rhombohedral La2SbSe (R-3m, #166), at the lattice parameters of La2AsSe; DFT (r2SCAN); resistivity times mean free path, ρλ (in the basal plane): 22.38 10⁻¹⁶ Ω m²; resistivity times mean free path, ρλ (along c): 18.59 10⁻¹⁶ Ω m²
hexagonal AsCaPt (P-6m2, #187), at the lattice parameters of LaPtAs; HSEsol; calculated band gap: 0.00 eV [experimental value: unstrained AsCaPt (I41md): band gap 0 eV (a metal, no gap)]
stannite-type copper zinc germanium sulfide, -1% (001) biaxial strain; DFT-PBEsol; energy relative to the unstrained cell: 1.149 meV/atom; mean in-plane stress, positive in tension: -1.022 GPa
hexagonal MgTi (P-6m2, #187); DFT-PBEsol; volume: 19.1 Å³/atom
tetragonal AgCuHgI4 (I-4, #82); DFT (r2SCAN); volume: 35.8 Å³/atom
cubic I2K6OS (Fm-3m, #225); hybrid DFT (HSE06); formation energy: -1.30 eV/atom
VNbMoP3 (R3), +0.8% biaxial strain in the (0001) plane; hybrid DFT (HSE06); calculated band gap: 0.00 eV
rhombohedral AuH2Li (R-3m, #166), uniaxially strained by -3% along [0001]; WC; calculated band gap: 0.15 eV